Mg-for-W substitution in amorphous WSi2, sample mean, one value per site / PBEsol on r2SCAN geometries (remark: not checked against measurements; a learned potential made the glass; other atoms move most in some hops; sites were chosen for an easy hop of the host's atom) / barrier to hop into a neighbouring W vacancy 0.70 eV